DFT results

HSE06 on r2SCAN geometries run on low-density amorphous InGaZnO4 (4.75 g/cm³), O atom (bonded to 2 In and 1 Ga at 1.89 to 2.09 Å), no defects, quench #6 (remark: such values missed their lab check; a learned potential made the glass) finished: oxygen-17 quadrupolar coupling C_Q = 4.29 MHz